First-principles data

ordered W$_{0.5}$Mo$_{0.5}$O$_2$ (space group Cm) by LDA → volume 10.8 Å³/atom